Computed values

When an MFM capacitor at V = 0 (film: Pca21 Hf0.5Zr0.5O2 (001), both electrodes: Mo (110)) (N = 8 cation planes, ordered solid solution, bcc Mo coherently strained to the film, abrupt single-domain slab, polarization measured from cubic Fm-3m fluorite, P along bottom→top, one H atom inserted between cation planes 7 and 8 from the bottom, one H per 79 Å² in-plane, neutral cell, planes indexed from the interface the polarization points away from) is calculated with r2SCAN+rVV10 (remark: not checked against measurements), the mean Bader charge per cation in cation plane 1 is 2.45 e, the mean Bader charge per cation in cation plane 2 is 2.67 e, the mean Bader charge per cation in cation plane 3 is 2.67 e, the mean Bader charge per cation in cation plane 4 is 2.67 e, the mean Bader charge per cation in cation plane 5 is 2.67 e and the mean Bader charge per cation in cation plane 6 is 2.67 e.
We ran r2SCAN+rVV10 on a Pca2_1 Hf0.5Zr0.5O2(111) ferroelectric capacitor with Pt(111) electrodes under short-circuit boundary conditions (6 cation planes thick, ordered alloy, fcc Pt strained to fit the film, abrupt single-domain model, polarization counted from cubic fluorite, with 1/2 N added for each outermost cation at its top interface, polarized away from the top interface, planes counted from the interface that the polarization points away from) (remark: not checked against measurements; an electrode reconstructed) and found that its mean Bader charge per cation in cation plane 1 is 2.64 e, its mean Bader charge per cation in cation plane 2 is 2.68 e, its mean Bader charge per cation in cation plane 3 is 2.67 e, its mean Bader charge per cation in cation plane 4 is 2.67 e, its mean Bader charge per cation in cation plane 5 is 2.67 e and its mean Bader charge per cation in cation plane 6 is 2.58 e.
We ran r2SCAN+rVV10 on the TiN/Al0.67Sc0.33N/TiN stack in short circuit ((0001)-oriented wurtzite film, Ti-terminated (111) electrodes) (8 cation planes thick, ordered alloy with zigzag chains of the rarer cation, rock-salt TiN strained to fit the film, abrupt single-domain model, polarized from bottom to top, with one N vacancy in the outermost layer at the top interface, one per 55 Å², neutral cell, planes counted from the interface that the polarization points away from) (remark: not checked against measurements; the electrode is strained by up to 5.6%) and found that its mean Bader charge per cation in cation plane 1 is 2.15 e, its mean Bader charge per cation in cation plane 2 is 2.23 e, its mean Bader charge per cation in cation plane 3 is 2.23 e, its mean Bader charge per cation in cation plane 4 is 2.23 e, its mean Bader charge per cation in cation plane 5 is 2.23 e and its mean Bader charge per cation in cation plane 6 is 2.23 e.